First-principles data

FePdO2 (space group R-3m) | r2SCAN+U | density ρ 6.87 g/cm3 | formation energy ΔE_cp relative to the most competing phases 63 meV per atom | total density of states (TDOS) at E_F 0.13 per eV per atom
N3 Ni1 Sc4 (space group P4mm) | r²SCAN | density ρ 4.65 g/cm3 | cohesive energy 6.08 eV per atom | total density of states (TDOS) at E_F 0.192 per eV per atom